Simulation summary

Hf₄AuZn₃ (Pmm2)
functional: r2SCAN meta-GGA
real permittivity ε′ at 633 nm: -2.7
ε″(633 nm): 13